RaCa2As2 (P-3m1) / PET-MAD-S 1.6 (machine-learned potential) / volume per atom: 34.5 Å³ per atom
MgBe7C4 (P-43m) / GGA-PBEsol / optical anisotropy Δn (ne − no): 0.000
Sn₃PdInNi₆Sb (Pmm2, No. 25) / GGA-PBEsol / volume per atom: 16.3 Å³ per atom
CrB-type manganese monoboride, Lu-on-Mn substitution, 25% Lu-doped / r²SCAN / cell length a: 3.211 Å / b lattice parameter: 8.529 Å / lattice constant c: 3.023 Å / average bond length at the dopant site (7 nearest neighbors): 2.449 Å / ΔV/V (per-atom volumes): 24.06 %